WC predicts that the Cd<sub>2</sub>AsCl (11-20) surface (No. 156) (6.6 Å thick layer) has an ionisation energy of 5.31 eV.
PBEsol gives the TaNb<sub>2</sub>Ru<sub>9</sub> (0001) surface (No. 164) (20.0 Å thick layer) a nearest-neighbor distance averaged over all atoms of 2.668 Å, a z<sub>max</sub> − z<sub>min</sub> of the slab's atomic positions of 17.67 Å and a minimum interatomic distance of 2.596 Å.